crystal  symmetry  case  method  result
TiNi₂Pt₂  P2/m  m/n superlattice, m = 1, n = 1  r²SCAN+rVV10  magnetization M 0.3 Bohr magnetons per atom
K2AlRhSeS3  Cm  1 + 1 superlattice  PET-OMAD-S+D3(BJ) (machine-learned potential)  ΘD (elastic) 378.6 K
NbWGa  I4mm  -  PBEsol+SOC  DOS within ~0.4 eV of EF 0.495 states/eV per atom
Lu₂H₂ClI₃  P3m1  -  HSE06+D3  average electron effective mass 0.72 mₑ